Simulation summary

α-Al2O3 (R-3c, rhombohedral), Co at an interstitial site (Co_i), in the q = -1 charge state by DFT-r2SCAN => net Bader charge of one oxygen atom located 2.5 Å from the centre of the defect -1.68 e, net Bader charge of one aluminum atom located 2.5 Å from the centre of the defect 2.50 e, net Bader charge of one oxygen atom located 2.6 Å from the centre of the defect -1.67 e, O Bader charge averaged over 2 atoms located 2.8 Å from the center of the defect -1.68 e, net Bader charge of one aluminum atom located 2.9 Å from the centre of the defect 2.52 e, net Bader charge of one oxygen atom located 2.9 Å from the centre of the defect -1.69 e
hydroxylated monoclinic HfO2 (-111) facet with 2.3 terminal OH and 2.3 μ-OH groups per nm², surface O atom (bonded to 3 Hf, and to W of the adsorbate; 1.2 Å below the adsorbate-free surface's top heavy atom) beside reacted W(NtBu)2(NMe2)2 (turned into C12H31N4OW (with OH from the slab, on Hf and O)), 0.57 nm⁻² coverage by r2SCAN on r2SCAN+rVV10 geometries (remark: other products may be lower) => ground-state Bader charge of O -1.35 e, Bader charge of O with the core hole (hole charge included) -0.83 e
HfO4Zr (Pc, monoclinic), defect pair of a Sr-on-Hf substitution and H at an interstitial site (Sr_Hf–H_i), polar orthorhombic phase, alternating Hf/Zr (001) layers, charge state -3 by DFT-r2SCAN => net Bader charge of one oxygen atom located 2.0 Å from the centre of the defect -1.32 e, net Bader charge of one oxygen atom located 2.2 Å from the centre of the defect -1.31 e, O Bader charge averaged over 2 atoms located 2.5 Å from the center of the defect -1.32 e, net Bader charge of one hafnium atom located 2.6 Å from the centre of the defect 2.59 e, net Bader charge of one zirconium atom located 2.6 Å from the centre of the defect 2.58 e, net Bader charge of one oxygen atom located 2.9 Å from the centre of the defect -1.33 e
m-O2Zr, defect pair of a Hf-on-Zr substitution and a Si-on-Zr substitution (HfZr–SiZr), charge 0, atom: O with 1 Si at 1.64 Å, 1 Zr at 2.19 Å and 1 Hf at 2.21 Å, 1.6 Å from the defect by DFT-r2SCAN => ground-state Bader charge of O -1.50 e, change in O Bader charge relative to the perfect crystal -0.20 e
A-La2O3, defect pair of an Al-on-La substitution and a Ge-on-La substitution (AlLa–GeLa), charge -1, atom: O with 1 Al at 1.83 Å, 1 Ge at 1.98 Å and 2 La at 2.57 Å, 1.8 Å from the defect by DFT-r2SCAN => ground-state Bader charge of O -1.49 e, change in O Bader charge relative to the perfect crystal -0.12 e
β-Ga2O3 (C2/m), C on O's site next to Sn on Ga's site, charge -1, on the O site with 4 Ga at 1.87 to 2.07 Å and the Ga site with 6 O at 1.94 to 2.07 Å by DFT-r2SCAN => net Bader charge of one oxygen atom located 2.6 Å from the centre of the defect -1.32 e, O Bader charge averaged over 4 atoms located 3.1 Å from the center of the defect -1.31 e, O Bader charge averaged over 2 atoms located 3.8 Å from the center of the defect -1.31 e, net Bader charge of one oxygen atom located 3.9 Å from the centre of the defect -1.31 e
hydroxylated (0001) surface of wurtzite ZnO with 5.6 bridging OH groups per nm², surface O atom (bonded to 2 Zn, and to Sn of the adsorbate; 0.2 Å above the adsorbate-free surface's top heavy atom) beside the adsorbed product of the step O-H* + Sn(iPr)(NMe2)3 → O-Sn(iPr)(NMe2)2* + HNMe2, 0.92 nm⁻² coverage by r2SCAN on r2SCAN+rVV10 geometries (remark: the slab has an unscreened polarization field; the product may have lower forms) => ground-state Bader charge of O -1.28 e, Bader charge of O with the core hole (hole charge included) -0.80 e
alpha-quartz SiO2 (P3221), Zr on Si's site next to interstitial K, charge +1 by DFT-r2SCAN => net Bader charge of one oxygen atom located 3.1 Å from the centre of the defect -1.62 e, net Bader charge of one oxygen atom located 3.3 Å from the centre of the defect -1.62 e, net Bader charge of one silicon atom located 3.5 Å from the centre of the defect 3.23 e, net Bader charge of one oxygen atom located 3.6 Å from the centre of the defect -1.43 e, net Bader charge of one silicon atom located 3.6 Å from the centre of the defect 3.23 e, net Bader charge of one oxygen atom located 3.7 Å from the centre of the defect -1.62 e